Simulation summary

According to ωB97M-V with measured sublimation enthalpies, the reaction of WBr₅(g) with 5/4 SiH₄(g) to give W(s), 5/4 SiBr₄(g) and 5/2 H₂(g) (remark: this method missed its lab check) has a reaction enthalpy at 298 K of -3.89 eV.